First-principles data

Q: What does r2SCAN+SOC give for the (100) surface plane of strontium scandium phosphide (SrScP) (P4/nmm, tetragonal) (22.9 Å thin film)?
A: The density of states within about 0.2 eV of the Fermi level is 0.753 states/eV per atom.

Task: estimate the r2SCAN+rVV10 result for the (010) surface of CoPt5 (Cmmm) (5.8 Å film).
Answer: calculated band gap 0.00 eV